a-InGaZnO (In:Ga:Zn = 4:2:3), O atom (neighbours In at 2.04 Å (which has 5 O), In at 2.08 Å (5 O), In at 2.15 Å (6 O)), lower-energy rearrangement of defect-free quenched sample 3, with a broadening of 1 eV, photon energies calibrated to the peak measured for ZnO | r2SCAN with a full core hole (remark: such values missed their lab check; a learned potential made the glass) | leading-edge position of the O K-edge XAS at σ$_{abs}$ = 0.25 Mb 531.27 eV | centroid energy of the O K-edge absorption spectrum between 528 and 548 eV 538.03 eV | 1st peak energy in O K-XANES (of 2 peaks) 533.3 eV | O K-edge NEXAFS peak energy (2nd peak out of 2) 539.2 eV
InGaZnO$_4$ (IGZO) [#10], F-on-O substitution paired with interstitial F (F$_{\mathrm{O}}$–F$_{\mathrm{i}}$), Ga and Zn ordered in rows, charge +1, spin 1/2, on the O site with 2 Ga and 2 Zn at a mean 1.99 Å, about C1 symmetry, nucleus: O with 1 Ga at 1.81 Å and 2 Zn at 2.11 to 2.13 Å, with the most spin | DD-PBE0 on HSE06 geometries | ¹⁷O isotropic hyperfine coupling constant -48.7 MHz | anisotropic ¹⁷O hyperfine coupling constant b (A∥ = a + 2b) -79.4 MHz | quadrupolar coupling constant χ of oxygen-17 -7.03 MHz | Voronoi atomic spin population ρ 0.488 electrons
alpha-alumina [#167], Cl-on-O substitution paired with a Ge-on-Al substitution (ClO–GeAl), charge 0, atom: Al with 5 O at 1.79 to 2.01 Å and 1 Cl at 2.13 Å, 2.1 Å from the defect | r2SCAN ΔSCF (remark: such values missed their lab check, which had only other elements) | Al 2p binding energy shift with respect to the pristine bulk 0.01 eV | initial-state component of the aluminum 2p XPS chemical shift, referenced to the defect-free host 0.16 eV | core-hole screening component of the aluminum 2p XPS chemical shift vs. the defect-free crystal -0.15 eV
ScAl$_7$N$_8$ [#8], P-on-Al substitution (PAl), ordered-alloy cell, site 2a, N coordination number 4, mean interatomic distance to these N atoms 1.91 Å | DD-RSH-CAM | shortest P–N separation, defect charge +2 1.66 angstrom | off-center displacement of P (charge state +2) 0.01 angstrom | shortest P–N separation, defect charge 0 1.72 angstrom | off-center displacement of P (charge state 0) 0.16 angstrom | shortest P–N separation, defect charge -1 1.69 angstrom | off-center displacement of P (charge state -1) 0.60 angstrom
Rh2Si [Pnma], off-center C on Si's site | DFT-r2SCAN | relaxation volume V$_{rel}$ calculated with a supercell of 192 lattice sites -1.2 Å³ | distance from the point-defect atom to the closest rhodium atom 2.00 angstrom | off-center displacement of the C defect atom 0.94 angstrom | Bader charge of the C defect atom -0.53 e
rutile (titanium dioxide), Cu-on-Ti substitution (CuTi), charge 0, spin 3/2, about C1 symmetry, nucleus: Ti with 6 O at 1.81 to 2.14 Å, 3.06 Å from the atom with the most spin | DFT-HSE06 (remark: not checked against measurements; a lower, rearranged state exists; the sign means little, as η is near 1) | quadrupole coupling constant eQV_zz/h for titanium-47 -22.6 MHz | asymmetry of the EFG tensor 0.94
cubic diamond (carbon), substitutional Gd (GdC), q = -1, without phonon-carrier scattering | PBEsol (partly with r2SCAN force constants) + T-matrix and Boltzmann transport (remark: the same calculation in r2SCAN missed its lab check on dopants that give free carriers; from a small supercell, whose images affect the defect strongly) | κ$_{lat}$(300 K) at a defect concentration of 1×10¹⁷ cm⁻³ 2210 W/m-K | lattice component of the thermal conductivity at 300 K with 1 × 10¹⁸ defects per cm³ 2000 W/m-K | κ$_{lat}$(300 K) at a defect concentration of 1×10¹⁹ cm⁻³ 1300 W/m-K | lattice thermal conductivity κ$_L$ (300 K, 1e20 defects/cm³) 352 W/m-K | κ$_{lat}$(300 K) at a defect concentration of 1×10²¹ cm⁻³ 59.2 W/m-K
w-Al$_{0.75}$Sc$_{0.25}$N:Gd with Gd at 8.33% of cation sites, zero stress, one Al$_{32}$Sc$_{12}$Gd$_4$N$_{48}$ special quasirandom structure (SQS) | r2SCAN+rVV10 (remark: not checked against measurements) | unit-cell parameter a 3.285 angstrom | lattice constant c 5.051 angstrom
gas-phase ion-pair formation e⁻ + AlMe2(OSiH3) → AlMe(OSiH3)⁺ + CH3⁻ + e⁻ | B2GP-PLYP-D3(BJ)//ωB97X-D3(BJ) (remark: not checked against measurements) | minimum energy thermochemically required for the reaction at 0 K 9.98 eV
polar orthorhombic (Pca21) HfO2 with Sc on 6.25% of the cation sites and compensating vacancies on 1.56% of the O sites, (111) film at -3% biaxial strain, one quasi-random Hf30Sc2O63 cell | r2SCAN+rVV10 | mean Bader net atomic charge on scandium 2.10 e | mean Bader net atomic charge on hafnium 2.72 e | mean Bader net atomic charge on oxygen -1.36 e
NH$_2$- and H-passivated Si(100)-(2×1) with one of each on every dimer and the NH$_2$ groups lined up on a single side of the row, reaction aniline → NHPh* + H* (by N-H scission, opening one of the surface's Si-Si bonds), slab cell with a surface area of 1.18 nm² | rev-vdW-DF2//r2SCAN+rVV10 (remark: r2SCAN+rVV10 missed its lab check on barriers; the saddle covers only part of the step) | barrier height measured from the adsorbed state 1.17 eV | TS energy relative to separated reactants 0.54 eV
the reaction CH3C(C)C(C)CH3* → CH3C(C)C(C)CH2* + H* on Ru(10-11) | rev-vdW-DF2 (remark: not checked against measurements) | Δ$_r$E for separately adsorbed species 0.09 eV